Computed values

[r²SCAN] rhombohedral AgBiSe2 (space group R-3m): formation energy per atom = -0.3 eV per atom; vs expt.: AgBiSe2 (P-3m1): formation enthalpy -94.1 kJ/mol (298 K, EMF)
[HSE06] 8H-silicon carbide (space group P6₃mc, hexagonal), carbon self-interstitial (Cᵢ): trap level Et − Ev (+/2+) = 1.00 eV, trap depth Ec − Et (+/2+) = 1.66 eV
[r²SCAN] willemite (zinc silicate), (213̄1) facet, outermost layer Zn, subsurface Zn and 3 O: surface formation energy = 1.1 J m⁻²
[r²SCAN with HSE06 band edges] AgTmSe₂ (space group P2₁2₁2₁, orthorhombic), interstitial hydrogen (Hᵢ), growth conditions most conducive to defect formation: defect formation energy at the valence band maximum (q = +1) = 0.75 eV, defect formation energy at the valence band maximum (q = -1) = 2.95 eV
[HSE06] SrSnS3 (space group Pnma), S on Sn's site (remark: further charges may be stable): trap level Et − Ev (0/2+) = 1.15 eV, trap depth Ec − Et (0/2+) = 0.45 eV
[r²SCAN] wurtzite aluminum nitride (space group P6₃mc, hexagonal), defect pair of a nitrogen vacancy and substitutional boron on the aluminum site (VN–BAl) (remark: B_Al–v_N can rearrange into a lower defect): association energy ((B(Al)–V(N))³⁺ from B(Al)⁰ + V(N)³⁺, positive if bound) = 2.13 eV, association energy ((B(Al)–V(N))²⁺ from B(Al)⁰ + V(N)²⁺, positive if bound) = 1.61 eV, association energy ((B(Al)–V(N))⁺ from B(Al)⁰ + V(N)⁺, positive if bound) = 1.13 eV, association energy ((B(Al)–V(N))⁰ from B(Al)⁰ + V(N)⁰, positive if bound) = 0.77 eV, association energy ((B(Al)–V(N))⁻ from B(Al)⁰ + V(N)⁻, positive if bound) = 0.86 eV
[r²SCAN] Cu2V2O7 (space group Fdd2), Cu and V on each other's sites, charge: 0: antisite pair formation energy (nearby sites) = 2.32 eV
[r²SCAN with HSE06 band edges] MgBaO₂ (space group P4/nmm, tetragonal), oxygen vacancy (VO), at (0.75, 0.25, 0), Wyckoff 2a (remark: further charges may be stable): number of singly occupied orbitals in the +2 charge state = 0.00, number of singly occupied orbitals in the +1 charge state = 1, number of singly occupied orbitals in the 0 charge state = 0.00